With DFT-r2SCAN, we obtain for Ca9Ge2S8 (P2_1/m) a mass per unit volume of 2.86 g cm⁻³, an energy relative to competing phases of 41 meV per atom, an energy of cohesion of 4.76 eV per atom and a Fermi-level density of states of 0.01 per eV per atom.